trigonal RuCoPbO6(11-20) surface in #149, t_film = 7.6 Å / CHGNet 0.3.0 (machine-learned potential) / surface energy: 0.32 J/m²
ScCoBN in P4/nmm / DFT-PBEsol (remark: without LO-TO splitting) / highest zone-center phonon frequency: 1031 cm⁻¹
MnNi6Ga in P4/mmm, Cr substituting for Mn, 1 in 4 / PBEsol+DMFT / largest lasting moment of a d shell in the paramagnet: 3.355 μB / largest instantaneous moment of a d shell: 3.559 μB
tetragonal MgIn2Ga9 in #123, neutral missing Ga atom (site 1 of 4), relative to the pure elements, supercell of 24 atoms / DFT-HSE06 (remark: doubtful: it includes the strain energy of another functional's geometry) / formation energy: 0.14 eV
orthorhombic CaAuZn3(110) surface in #63, t_film = 15.3 Å / DFT-HSE06 / density of states within about 0.2 eV of the Fermi level: 0.397 states/eV per atom
CsTiO6I in C2 / DFT-r2SCAN / volume: 17.5 Å³ per atom
tetragonal SrMgIrGe2 in #119, substitutional Si on the Ge site, 1/10 substitution / DFT-HSE06 / density of states within about 0.4 eV of the Fermi level: 0.455 states/eV per atom
triclinic RbSnCl2I in #2, neutral interstitial He atom, relative to the pure elements, supercell of 30 atoms / DFT-r2SCAN / formation energy: 0.18 eV